Formula, Symmetry, System, Functional, Computed electronic band gap [eV]
Al₂SeS, "Pmn2₁, no. 31", "(100) surface plane, 9.4 Å thick", PBE0@PBE, 2.43
W₂S₃Se, "Cm, no. 8", -, HSE06@PBE, 1.35